- MoNa4O2N2 (P-1, #2): r2SCAN Pugh's ductility index (B/G) 1.98, longitudinal speed of sound 5.41 km s⁻¹, shear wave velocity 2.97 km s⁻¹, average speed of sound 3.31 km s⁻¹, Debye temperature 401 K, κph,min 1.0 W/(m K)